BaZrSi3O9 in P-6c2, -3% biaxial strain in the (0001) plane by GGA-PBE → elastic strain energy 14.01 meV per atom, half-trace of the in-plane stress tensor (compression negative) -5.139 GPa
K6TaNbO16 in C2, -3% biaxial strain in the (001) plane by GGA-PBE → elastic strain energy 5.964 meV per atom, half-trace of the in-plane stress tensor (compression negative) -1.815 GPa
NbMnC in Pnc2, +3.6% uniaxial strain along [001], other dimensions held by SevenNet-0 (machine-learned potential) → elastic strain energy 6.169 meV per atom, stress along the uniaxial loading direction (positive for tension) 4.865 GPa
LiVO2 in I41/amd, +2.4% uniaxial strain along [110] by MACE-MPA-0 (machine-learned potential) → elastic strain energy 0.740 meV per atom, stress along the uniaxial loading direction (positive for tension) 0.994 GPa
KLi6BiO6 in R-3m, +1.5% [1-100] uniaxial strain by PET-OMAD-S+D3(BJ) (machine-learned potential) → elastic strain energy 0.718 meV per atom, stress along the uniaxial loading direction (positive for tension) 1.574 GPa
TiTa3Co8 in P-4m2, (001) in-plane biaxial strain of -1% by GGA-PBEsol (remark: doubtful) → elastic strain energy 3.516 meV per atom
Co2Pd3Ni3Ge8 in Pm, +1.6% (100) biaxial strain, out-of-plane dimension fixed by SevenNet-0 (machine-learned potential) → elastic strain energy 5.703 meV per atom, half-trace of the in-plane stress tensor (compression negative) 3.745 GPa
ZrNbRu2Si2 in Pm, -1% uniaxial strain along [100] by PET-MAD-S 1.6 (machine-learned potential) → elastic strain energy 1.175 meV per atom, stress along the uniaxial loading direction (positive for tension) -2.462 GPa
ZrNbN2 in P4/mmm, +2% uniaxial strain along [001], other dimensions held by PET-OMat-S (machine-learned potential) → elastic strain energy 7.233 meV per atom, stress along the uniaxial loading direction (positive for tension) 9.516 GPa
CdHgTe2 in P3m1, (0001) in-plane biaxial strain of +1.5% by GGA-PBEsol → elastic strain energy 3.304 meV per atom, half-trace of the in-plane stress tensor (compression negative) 1.064 GPa
Ca4Mg7Zn in Amm2, (001) in-plane biaxial strain of -1% by DFT-LDA (remark: doubtful) → elastic strain energy 0.953 meV per atom
SiSn in Cm, shear strain of +1.5% between the [100] and [010] directions by PW91 → elastic strain energy 0.554 meV per atom, τ 0.441 GPa
BST50 in I4mm, shear strain of +4.5% between the [001] and [100] directions by GGA-PBE (remark: doubtful: the reference from which the result counts may be unsound) → elastic strain energy 5.468 meV per atom
L12 MgAg3, +1.5% (001) biaxial strain, out-of-plane dimension fixed by EAM (force field) → elastic strain energy 4.162 meV per atom, half-trace of the in-plane stress tensor (compression negative) 2.334 GPa
Mg5Zn2O7 in R-3m, -2.25% uniaxial strain along [11-20] by rigid-ion Morse (force field) → elastic strain energy 4.139 meV per atom, stress along the uniaxial loading direction (positive for tension) -6.369 GPa
rutile-type cobalt(II) fluoride, +1.6% (001) biaxial strain, out-of-plane dimension fixed by SevenNet-l3i5 (machine-learned potential) → elastic strain energy 3.543 meV per atom, half-trace of the in-plane stress tensor (compression negative) 2.787 GPa